First-principles data

When neutral v<sub>Ge</sub> in rhombohedral Mn<sub>3</sub>Ta<sub>2</sub>Ge (R-3m) (24-atom cell, μ<sub>i</sub> = μ<sub>i</sub>(pure element)) is calculated with WC (remark: doubtful: it includes the strain energy of another functional's geometry), the ΔE<sub>f</sub> is 4.17 eV.
When cubic ordered ZnS<sub>0.25</sub>Te<sub>0.75</sub> (P-43m) is calculated with SCAN (remark: doubtful: it includes the strain energy of another functional's geometry), the formation energy from the elements is -0.55 eV/atom.
When Pb<sub>Na</sub> (site 3 of 3) in rhombohedral InNa<sub>3</sub>Cl<sub>6</sub> (R3) (1 in every 9 substituted) is calculated with SCAN (remark: doubtful: it includes the strain energy of another functional's geometry), the energy of substitution is 3.05 eV.
We ran PBEsol on the (010) face of monoclinic ordered Sc<sub>0.5</sub>Ga<sub>0.5</sub>N (Cm) (8.4 Å thick) and found that its ionization potential is 4.20 eV.
When Sn substituting for Ti (site 2 of 4) in ZrTiN2 (P4mm) (12.5% Sn) is calculated with OFR2, the near-Fermi-level density of states (DOS, window half-width ≈ 0.4 eV) is 0.428 states/eV per atom.
When tetragonal sodium borohydride (P4<sub>2</sub>/nmc) is calculated with WC (remark: doubtful: it includes the strain energy of another functional's geometry), the formation energy from the elements is -0.33 eV/atom. In experiments on NaBH4 (Fm-3m), the formation enthalpy is -188.6 kJ/mol (298 K).
When Mo substituting for V (site 1 of 9) in V9Te8 (P1) (1 in 18) is calculated with PBEsol, the near-Fermi-level density of states (DOS, window half-width ≈ 0.4 eV) is 0.713 states/eV per atom.
When CaAu3Sn3 (P21/m) is calculated with PBEsol, the atomic volume is 22.9 A^3/atom.
When neutral v<sub>Ga</sub> in tetragonal GaTlLi<sub>2</sub>Se<sub>4</sub> (I-4) (cell size N<sub>atoms</sub> = 64) is calculated with PBEsol (remark: doubtful), the calculated largest gap near E<sub>F</sub> is 0.523 eV.
We ran r2SCAN on the (001) surface of Fe2Ir (C2/m) (11.7 Å film) and found that its mean nearest-neighbour distance is 2.511 Å, its extent of the slab's atomic coordinates along the surface normal is 10.16 Å and its shortest nearest-neighbor distance is 2.478 Å.
When the (001) face of tetragonal ZrMgSb (I4/mmm) (22.1 Å thick) is calculated with rev-vdW-DF2, the workfunction is 3.76 eV.
We ran N12-SX on Ca substituting for Ru in RuAl2 (Fddd) (1 in 8) and found that its calculated ε(lowest unoccupied) − ε(highest occupied) is 0.000 eV and its largest single-site spin moment (m<sub>max</sub>) is 0.000 μ_B.
We ran r2SCAN-L on Au<sub>Ag</sub> in monoclinic Al<sub>3</sub>AgTi<sub>2</sub> (C2/m) (1 in every 6 substituted) and found that its near-Fermi-level density of states (DOS, window half-width ≈ 0.4 eV) is 0.517 states/eV per atom.
We ran r2SCAN+D3(BJ) on Sn<sub>As</sub> in thortveitite-type calcium pyroarsenate (1 in every 6 substituted) (remark: doubtful: it includes the strain energy of another functional's geometry) and found that its energy of substitution is 2.23 eV.
We ran PBEsol on the (100) surface of ScGa (Cmcm) (4.0 Å film) and found that its γ<sub>surf</sub> is 1.63 J/m².
We ran TM on rhombohedral Y<sub>3</sub>SbO<sub>6</sub> (R-3) (remark: doubtful) and found that its directionally averaged hole effective mass (harmonic mean) is 2.109 m_0.